{"compound": "the reaction SiHCl3* → SiHCl2* + Cl* on Ni/Si-terminated NiSi(111) precovered with 1.7 CH2CHCH2 per nm²", "system": "1.16 nm² cell", "method": "harmonic transition-state theory on RPBE//rev-vdW-DF2", "remark": "the saddle is mainly another motion than the bond's breaking", "lg(k_rev/s⁻¹) at 300 °C, site-normalised, unit coverages": -4.7}
{"compound": "reaction Rh(acac)(cod)* → Rh(cyclo[CH2CH2CHCHCH2CHCHCH])(acac)* + H* on Rh(211)", "system": "acac: acetylacetonate, cod: 1,5-cyclooctadiene", "method": "harmonic transition-state theory on r2SCAN+rVV10//rev-vdW-DF2", "remark": "the same calculation in rev-vdW-DF2 missed its lab check on barriers; an adsorbate's ring lies on the surface, and has nearly left its metal; the slab's lower magnetic state isn't used", "lg(k_rev/s⁻¹) at 300 °C, site-normalised, unit coverages": 1.8}
{"compound": "reaction Ir(C2H4)2(acac)* + H* → Ir(C2H4)2* + Hacac* on Ir(100)", "system": "Hacac: acetylacetone (enol), acac: acetylacetonate", "method": "harmonic transition-state theory on RPBE//rev-vdW-DF2", "remark": "a bond is so stretched that an adsorbate may be little more than its pieces; the saddle is only one stage's, and another may be higher; DFT didn't follow the whole path; an earlier saddle may be higher", "lg(k_rev/s⁻¹) at 300 °C, site-normalised, unit coverages": -5.0}
{"compound": "O2* → 2 O* on CH3-precovered Ru(0001) (5.9 CH3/nm²)", "system": "1.02 nm² cell", "method": "harmonic transition-state theory on optB88-vdW//rev-vdW-DF2", "remark": "the same calculation in rev-vdW-DF2 missed its lab check on clean surfaces' barriers", "lg(k_rev/s⁻¹) at 300 °C, site-normalised, unit coverages": -16.0}